Tl₃AsSe₃ (R3m), +2% biaxial strain in the (10-10) plane, other dimensions held / PBE / softest optical mode frequency at q = 0 (negative if unstable) 18.31 cm^-1
PbZnTe₂ (R-3m) / SevenNet-l3i5 (machine-learned potential) / softest optical mode frequency at q = 0 (negative if unstable) -59.61 cm^-1